First-principles data

Compound & Functional & Remark & Harmonic Gibbs free energy of adsorption at 10 Pa and 200 °C [eV] & Harmonic Gibbs free energy of adsorption at 10 Pa and 300 °C [eV] & Harmonic Gibbs free energy of adsorption at 10 Pa and 400 °C [eV] \\
\hline
Al(CH3CH(CH2)CH3)2(CH2CHCH2) adsorbed on Al/Rh-terminated RhAl(110) & rev-vdW-DF2 & this method missed its lab check on binding energies; a bond is so stretched that an adsorbate may be little more than its pieces & -1.22 & -0.91 & -0.61 \\